{"compound": "Pr2O2S", "space_group": "No. 164", "method": "G0W0 from r2SCAN", "remark": "4f levels left out", "theoretical least direct gap by G0W0, before the exciton [eV]": 5.05}
{"compound": "Cs2AgBiCl6 double perovskite", "space_group": "Fm-3m", "method": "G0W0 from r2SCAN", "theoretical least direct gap by G0W0, before the exciton [eV]": 4.50}
{"compound": "rock-salt CaPo", "method": "G0W0 from r2SCAN", "theoretical least direct gap by G0W0, before the exciton [eV]": 3.14}
{"compound": "SmRbSe4", "space_group": "No. 125", "method": "G0W0 from r2SCAN", "remark": "4f levels left out", "theoretical least direct gap by G0W0, before the exciton [eV]": 2.65}
{"compound": "PrScO3", "space_group": "Pnma", "method": "G0W0 from r2SCAN", "remark": "4f levels left out", "theoretical least direct gap by G0W0, before the exciton [eV]": 6.87}
{"compound": "aragonite-type PrBO3", "method": "G0W0 from r2SCAN", "remark": "4f levels left out", "theoretical least direct gap by G0W0, before the exciton [eV]": 7.58}
{"compound": "pseudowollastonite-type SrGeO3", "space_group": "C2/c", "method": "G0W0 from r2SCAN", "theoretical least direct gap by G0W0, before the exciton [eV]": 6.49}
{"compound": "NdTa3O9", "space_group": "P21/m", "system": "gap: G0W0", "method": "G0W0 from r2SCAN", "remark": "4f levels left out", "theoretical least direct gap by G0W0, before the exciton [eV]": 4.54}
{"compound": "spinel Ga2ZnO4", "space_group": "No. 227", "method": "G0W0 from r2SCAN", "theoretical least direct gap by G0W0, before the exciton [eV]": 5.32}
{"compound": "In2Lu4O9", "space_group": "No. 165", "system": "gap: G0W0", "method": "G0W0 from r2SCAN", "theoretical least direct gap by G0W0, before the exciton [eV]": 5.25}
{"compound": "RbF·H2O", "space_group": "No. 62", "method": "G0W0 from r2SCAN", "theoretical least direct gap by G0W0, before the exciton [eV]": 9.96}
{"compound": "KNOF2", "space_group": "Pnma", "method": "G0W0 from r2SCAN", "theoretical least direct gap by G0W0, before the exciton [eV]": 7.08}